tetragonal Mn₃Pt₁₂Sb (#123) / r2SCAN meta-GGA / mean atomic volume 15.4 A^3/atom
monoclinic LiGaCrO₄ (#15) / r²SCAN+U / mean atomic volume 9.9 A^3/atom
orthorhombic YTaPt₂Sn₂ (#31) / r2SCAN meta-GGA / mean atomic volume 21.9 A^3/atom
rhombohedral Cs₂Sc₇CCl₁₈ (#148) / r²SCAN+rVV10 / mean atomic volume 24.2 A^3/atom
tetragonal Ni₆GaSb (#123) / r2SCAN meta-GGA / mean atomic volume 11.8 A^3/atom
monoclinic Am₂OI₃ (#12) / r²SCAN+rVV10 / mean atomic volume 32.1 A^3/atom
triclinic KTi₄Cl₁₁ (#1) / r²SCAN+U / mean atomic volume 25.6 A^3/atom
orthorhombic AcH(CN₂) (#63) / r2SCAN meta-GGA / mean atomic volume 14.6 A^3/atom
trigonal ScNbSnC (#164) / r2SCAN meta-GGA / mean atomic volume 16.9 A^3/atom
Ta3Mn7FeAl (P3m1) / r2SCAN meta-GGA / mean atomic volume 13.6 A^3/atom
rhombohedral Sc₄PdCu₂Ga (#166) / r2SCAN meta-GGA / mean atomic volume 17.7 A^3/atom
FrIn4Br5 (C2/m) / r²SCAN+rVV10 / mean atomic volume 37.7 A^3/atom
tetragonal CeAuAsO (#129) / r2SCAN meta-GGA / mean atomic volume 17.8 A^3/atom
orthorhombic Na₂LiMgH₅ (#36) / r2SCAN meta-GGA / mean atomic volume 11.7 A^3/atom
tetragonal Ni₇GaSi₂ (#139) / r2SCAN meta-GGA / mean atomic volume 11.7 A^3/atom
BiMgGa2O6 (C2/c) / r2SCAN meta-GGA / mean atomic volume 12.5 A^3/atom